Computed values

One Ne atom in amorphous-phase Ta₂O₅ (at one cell's bottleneck, in a ring of 5 Ta and 5 O atoms, centred 1.82 Å from the nearest atom of the undisturbed glass, closest contact Ne to O 2.48 Å, at the transition state) was studied in r²SCAN+rVV10 (remark: a learned potential made the glass; the top is approximate, as no saddle converged), where its neon partial charge from Bader analysis equals -0.04 e, its maximum atomic displacement of the glass equals 0.68 Å and its glass strain energy equals 0.20 eV.